Crystal & Symmetry & observed & Functional & Result \\
\hline
TeSeO4 & Ima2 & - & r²SCAN & net magnetic moment μ 0.00 Bohr magnetons per atom \\
hexagonal gallium monophosphide(21-30) & - & GaP (F-43m): surface energy 2.6 J/m² (single crystal, (100) face, indentation bend fracture) & r²SCAN & surface formation energy 0.81 J/m2 \\
spinel Y$_2$MgSe$_4$ & - & - & the study of doping limits (r²SCAN+rVV10, against HSE06's band edges) & p-type dopability limit above the valence band edge 0.48 eV; n-type doping limit below the conduction band minimum -0.643 eV \\
NaSi$_2$N$_3$ & Cmc2$_1$ & - & r²SCAN+rVV10 & elastic shear modulus 125 GPa; tensile modulus 310 GPa \\